First-principles data

r²SCAN+rVV10 predicts that wurtzite Zn0.67Mg0.33O with Si on 4.17% of the cation sites and compensating vacancies on 4.17% of the cation sites (stress-free, one quasi-random Zn28Mg16Si2O48 cell) has a mean Z* of Zn normal to the c axis of 2.00 e, an average Born effective charge of Zn along the c axis of 2.05 e, a mean Z* of Mg normal to the c axis of 1.89 e, an average Born effective charge of Mg along the c axis of 1.98 e, a mean Z* of Si normal to the c axis of 3.15 e and an average Born effective charge of Si along the c axis of 3.19 e.